Simulation summary

DFT-PBEsol predicts that Rb4Te3Se (Pm, no. 6) (remark: without LO-TO splitting) has a maximum zone-center phonon frequency (no LO-TO splitting) of 193 cm⁻¹.